Q: What does ωB97X-D3(BJ) give for gaseous GeI4⁺ (doublet, rearranged, cation of: germanium tetraiodide)?
A: The zero-point energy is 0.087 eV, the lowest harmonic wavenumber is 49 cm-1 and the highest harmonic wavenumber is 337 cm-1.

Q: What does r²SCAN+rVV10 give for a vacuum-separated ZrO$_{2}$ (100) slab containing 3 cation layers and constructed from the monoclinic structure (space group P21/c) (bare) (remark: not checked against measurements)?
A: The mean cation Bader charge in cation layer 1 (counted from the face with the higher vacuum level) is 2.59 e, the mean cation Bader charge in cation layer 2 (counted from the face with the higher vacuum level) is 2.66 e and the mean cation Bader charge in cation layer 3 (counted from the face with the higher vacuum level) is 2.60 e.

Task: estimate the r2SCAN meta-GGA result for interstitial Mo in Mo5Si3 in I4/mcm (in an open site, not as a dumbbell, lowest such form found).
Answer: relaxation volume (128-site supercell) 24.3 Å³ and Bader charge of the interstitial Mo atom -0.35 e

Q: What does r²SCAN+rVV10 give for the reaction Si2H6(g) + Cl* → SiH3* + SiH3Cl(g) (exchange with a surface group; the two bonds swap partners) at a surface Si atom on Cl/Si(110) (1.25 nm² cell) (remark: includes the strain of a crowded layer)?
A: The length of the new Si-Si bond in the product is 2.40 Å.